Simulation summary

Q: What does PW6B95-D3(BJ)//ωB97X-D3(BJ) give for the gas-phase ligand exchange MoO2Br2 + SiH2I2 → MoO2BrI + SiH2BrI (remark: not checked against measurements)?
A: The ΔH_rxn at 298 K is -6.3 kJ/mol.

Q: What does r2SCAN + T-matrix and Boltzmann transport give for a substitutional Ce impurity in cubic diamond (C) (q = +2, without phonon-carrier scattering) (remark: this method missed its lab check on dopants that give free carriers)?
A: The defect concentration at which κ_latt(300 K) is 10% below its defect-free value is 8.8e+17 cm^-3 and the defect concentration at which κ_latt(300 K) is 50% below its defect-free value is 1.2e+19 cm^-3.

Task: estimate the rev-vdW-DF2 result for NHN(a) → NH(a) + N(a) on the W(110) facet (remark: this method missed its lab check).
Answer: activation energy from the adsorbed reactant 0.18 eV

Q: What does HSE give for O on N's site next to interstitial H in Si2N2O (Cmc21) (charge +1, spin 1/2, about C1 symmetry, nucleus: O with 2 Si at 1.61 to 1.62 Å, 2.42 Å from the atom with the most spin) (remark: this charge is never the stable one)?
A: The ¹⁷O HFC principal value Aii (lowest in magnitude) is -13.1 MHz, the oxygen-17 hyperfine interaction tensor eigenvalue with the middle absolute value is -13.1 MHz, the principal component of A(¹⁷O) with the largest absolute value is -24.4 MHz and the core spin-polarisation contribution to A_iso(¹⁷O) is 2.55 MHz.

Task: estimate the PBEsol on r2SCAN geometries result for an additional silver atom in the amorphous Ta50N32O18 matrix (largest interstitial voids as initial sites, relaxed, arithmetic mean over sites) (remark: not checked against measurements; a learned potential made the glass; the glass settled further at some sites).
Answer: dissolution energy relative to bulk Ag 1.91 eV

Q: What does DD-PBE0 on HSE06 geometries give for Si-site Ga in 4H-SiC (4H polytype, charge 0, spin 1/2, on the hexagonal site of Si, about C1 symmetry, nucleus: Si with 4 C at 1.87 to 1.90 Å, 4.86 Å from the atom with the most spin)?
A: The integrated spin magnetization in the atom's Voronoi volume is 0.009 electrons.

Q: What does binary-encounter-Bethe (BEB) theory on Hartree-Fock orbitals with an ωB97M-V threshold give for gaseous Mg(NHMe)2 (name: bis(methylamido)magnesium) (remark: not checked against measurements)?
A: The electron-impact TICS at 50 eV is 13.6 Å², the electron-impact TICS at 70 eV is 14.1 Å², the electron-impact TICS at 100 eV is 13.6 Å², the electron-impact TICS at 200 eV is 10.6 Å², the electron-impact TICS at 500 eV is 6.13 Å² and the electron-impact TICS at 1000 eV is 3.69 Å².

Q: What does HSE give for Zr-site Mg in orthorhombic perovskite PbZrO3 (Pbam)?
A: The dNN(Mg–O) at q = 0 is 2.05 angstrom, the displacement of Mg from the lattice site in charge state 0 is 0.12 angstrom, the dNN(Mg–O) at q = -2 is 2.07 angstrom and the displacement of Mg from the lattice site in charge state -2 is 0.03 angstrom.

Q: What does r2SCAN-D4/SMD//B3LYP-D4 give for the Si-Si cleavage reaction between F⁻(aq) and the SiH2F-SiH3 cluster model of silicon (explicit solvation by 3 further H2O, 1 mol dm⁻³ etchant, by an associative mechanism) (remark: this method missed its lab check; rough, as its top isn't a saddle)?
A: The largest free energy barrier at 25 °C measured from the reactants or any preceding minimum is 69.2 kJ/mol and the log10 of the pseudo-first-order Eyring rate constant per bond in s⁻¹ at 25 °C and 1 mol/L etchant is 0.7.

Q: What does r²SCAN give for vacant O site in amorphous In–Ga–Zn oxide (In:Ga:Zn = 2:3:1) (mean over O sites coordinated by 1 Ga and 2 Zn) (remark: a learned potential made the glass; not checked against measurements)?
A: The energy relative to the average O site, charge +2 is 0.04 eV.

Q: What does RPBE ΔSCF on r2SCAN+rVV10 geometries give for a surface Al atom (bonded to 6 Ni and 2 Al, and to C and Al of the adsorbate; 0.3 Å above the adsorbate-free surface's top heavy atom) beside intact adsorbed AlEt3 on bare NiAl(110) (coverage 1.08 per nm²) (remark: its lab check passed, but had no case like this; its calibration, in a metal, may not carry over)?
A: The Al 2p3/2 XPS peak position on a Fermi-referenced binding-energy scale calibrated with one measured line is 72.68 eV.

Q: What does a collision-limit estimate on r2SCAN-D4//PBE0-D3(BJ) give for the gas-phase reaction W(CO)5(py) → W(CO)4(py) + CO (py: pyridine) (remark: not checked against measurements)?
A: The log10 of an upper bound on the high-pressure rate constant in s⁻¹ at 200 °C is -2.3, the log10 of an upper bound on the high-pressure rate constant in s⁻¹ at 300 °C is 1.3 and the log10 of an upper bound on the high-pressure rate constant in s⁻¹ at 400 °C is 3.9.

Q: What does transition-state theory on rev-vdW-DF2//r2SCAN+rVV10 give for the etch step (*Ge)(*GeH)2GeF + HF(g) + NH3(g) → (*Ge)(*GeH)GeF2 + *GeH2 + NH3(g) (HF breaking the Ge-Ge chain bond, with NH3 as the proton's relay) on H/Ge(110) at a coverage of one H on every top-layer Ge atom (simulation box with 1.36 nm² in-plane area) (remark: r2SCAN+rVV10 missed its lab check on barriers)?
A: The log10 of the rate constant in s⁻¹ for reaction from the adsorbed state at 25 °C is -20.9, the log10 of the rate constant in s⁻¹ for reaction from the adsorbed state at 250 °C is -6.7 and the log10 of the rate constant in s⁻¹ for reaction from the adsorbed state at 600 °C is 0.9.

Task: estimate the LAK with a full core hole on r2SCAN geometries result for an O atom (neighbours Ga at 1.82 Å (which has 4 O), Zn at 1.92 Å (4 O), In at 2.15 Å (4 O); 2.68 Å from the defect) at an O vacancy (charge +2; the missing O was bonded to 2 Ga and 1 Zn; nearest metals Zn at 2.6 Å, Ga at 3.0 Å, Zn at 3.1 Å, Ga at 3.1 Å and In at 3.1 Å) in amorphous 1:1:4 indium-gallium-zinc oxide (1 eV smearing, energy calibration from the experimental ZnO peak position) (remark: not checked against measurements; a learned potential made the glass; includes a lasting rearrangement of the glass).
Answer: X-ray absorption cross-section σ at O K-edge peak 1 of 2 1.02 Mb and X-ray absorption cross-section σ at the 2nd of 2 O K-edge peaks 0.43 Mb

Task: estimate the HSE result for a substitutional Co impurity in Si (charge -2, spin 3/2, about Td symmetry, nucleus: Si with 4 Si at 2.36 Å, 5.44 Å from the atom with the most spin, mean of 6 alike) (remark: sensitive to the k-mesh; the isotropic part lacks core polarization).
Answer: ²⁹Si A-tensor principal component of least magnitude -0.21 MHz, ²⁹Si A-tensor principal component of second-largest magnitude -0.25 MHz and silicon-29 hyperfine interaction along the principal axis of strongest coupling -0.50 MHz

Task: estimate the PBEsol ΔSCF on r2SCAN+rVV10 geometries result for a surface Al atom (bonded to 2 F and 2 O, and to C of the adsorbate; 1.0 Å below the adsorbate-free surface's top heavy atom) beside intact adsorbed InMe3 on amorphous Al2O3 with 7.2 F per nm² (coverage 0.90 per nm²) (remark: its lab check passed, but had no case like this; one small patch, and a learned potential made the glass; the surface is metastable, as it has a lower form; at best metastable, as a reacted form is lower; a bond of the surface opens).
Answer: Al 2p3/2 BE shift from the substrate signal -0.18 eV

Task: estimate the transition-state theory on PBE0-D3(BJ) result for the gas-phase reaction Si(vinyl)(NMe2)3 → SiH(NMe2)3 + C2H2 (remark: not checked against measurements).
Answer: log10 of the high-pressure-limit unimolecular rate constant k∞ in s⁻¹ at 200 °C -26.7, log10 of the high-pressure-limit unimolecular rate constant k∞ in s⁻¹ at 300 °C -19.6 and log10 of the high-pressure-limit unimolecular rate constant k∞ in s⁻¹ at 400 °C -14.6

Task: estimate the r²SCAN result for an In atom (bonded to 6 O; to 5 O without the defect; 2.77 Å from the defect) at interstitial H (charge +1; as a hydroxyl; nearest metals Ga at 2.5 Å, In at 2.7 Å, In at 2.8 Å, Ga at 3.1 Å and In at 3.1 Å) in amorphous InGaZnO4 (remark: not checked against measurements; a learned potential made the glass; without the cell's charged background, about 0.2 eV higher per unit of positive charge; with the core hole its sign may differ).
Answer: initial-state In 1s core-level binding energy shift relative to the In average in the defect-free film 0.22 eV and initial-state In 1s core-level binding energy shift relative to the same atom in the defect-free structure 0.31 eV

Q: What does transition-state theory on HSE06-D3(BJ)//r2SCAN+rVV10 give for the reaction HfCpCl3 → Hf(C5H5)Cl2* + Cl* (HfCpCl3 = trichloro(cyclopentadienyl)hafnium) on non-crystalline TiO2 with 4.1 surface OH groups per square nanometer (in-plane cell area 1.46 nm², pressure of the gas 10 Pa) (remark: r2SCAN+rVV10 missed its lab check on sticking probabilities; one patch of a glass that a learned potential made; the product can fall back, so it assumes a further step that takes 1 s; the product is barely a minimum; the saddle may be that of another motion)?
A: The log10(r_net / s⁻¹) per site at 150 °C, competing reactions neglected is -3.4, the log10(r_net / s⁻¹) per site at 250 °C, competing reactions neglected is -2.7, the log10(r_net / s⁻¹) per site at 350 °C, competing reactions neglected is -2.5 and the log10(r_net / s⁻¹) per site at 450 °C, competing reactions neglected is -3.8.

Task: estimate the r²SCAN result for Gd-doped m-Hf0.5Zr0.5O2 (P21/c), 6.25 cat% Gd, with 1.56% compensating O vacancies (Hf15Zr15Gd2O63 SQS supercell, one configuration, matched to the polar phase's (001) plane at -3% biaxial strain, own lowest-energy orientation) (remark: not checked against measurements).
Answer: average clamped static dielectric constant 17.7, out-of-plane static dielectric constant (constant strain, long axis parallel to the film normal, twofold axis perpendicular to it) 15.5, mean electronic dielectric constant 4.66, ε_min^S (static, smallest principal value) 15.2, middle principal static relative permittivity at fixed strain 18.4 and maximum principal value of the clamped static dielectric tensor (constant strain) 19.6

Q: What does r²SCAN give for O vacancy with added F near the amorphous Al2O3/amorphous In3GaZn2O8 interface (0.4 Å into the a-In3GaZn2O8 from interface 1) (remark: one site in one model; a lower structure may be missing; not checked against measurements)?
A: The energy released on binding a free F atom, with the Fermi level at the valence-band maximum of amorphous In3GaZn2O8 is 3.45 eV, the fluorine binding energy (positive when bound, relative to the free atom) for a midgap Fermi level in amorphous In3GaZn2O8 is 4.04 eV and the binding energy of F relative to a free F atom (positive if bound), Fermi level at the CBM of amorphous In3GaZn2O8 is 4.63 eV.

Task: estimate the harmonic transition-state theory on r2SCAN+rVV10//rev-vdW-DF2 result for the reaction MoCp(CO)(NO)* → Mo(CO)(NO)* + (Cp)* on Mo(321) (remark: the same calculation in rev-vdW-DF2 missed its lab check on barriers; the barrier may be too low, as DFT didn't follow the whole path; the saddle is mainly another motion than the bond's breaking).
Answer: log10 of the rate constant of the forward reaction in s⁻¹ at 200 °C 12.1, log10 of the rate constant of the forward reaction in s⁻¹ at 300 °C 12.2, log10 of the rate constant of the forward reaction in s⁻¹ at 400 °C 12.3 and lg(k_rev/s⁻¹) at 300 °C, site-normalised, unit coverages 5.9

Q: What does harmonic transition-state theory on optB88-vdW//rev-vdW-DF2 give for Ir(cyclo[C(CH2)CHCHCHCH])(cod)* → Ir(cod)* + cyclo[C(CH2)CHCHCHCH]* on Ir(111) (cod: 1,5-cyclooctadiene) (remark: the same calculation in rev-vdW-DF2 missed its lab check on barriers)?
A: The log10 of the rate constant of the forward reaction in s⁻¹ at 200 °C is 9.4, the log10 of the rate constant of the forward reaction in s⁻¹ at 300 °C is 10.2, the log10 of the rate constant of the forward reaction in s⁻¹ at 400 °C is 10.7 and the lg(k_rev/s⁻¹) at 300 °C, site-normalised, unit coverages is 4.6.

Task: estimate the a mean-field microkinetic model on rev-vdW-DF2 (worse than guessing on published processes) result for Rh-on-Rh(111) thermal ALD (Rh(C5H4Et)(cod) → O3) (doses: 10 Pa for 2 s then 100 Pa for 10 s, with 5 s purges, cod: 1,5-cyclooctadiene) (remark: this model missed its lab check; the model has no sink for the precursor's carbon, so any that stays limits growth; rests on which adsorbates are assumed to crowd each other; the precursor may go on decomposing, so the real window may end far lower; the film may be impure).
Answer: lower bound of the atomic layer deposition temperature window, scanned over 50–400 °C 200 °C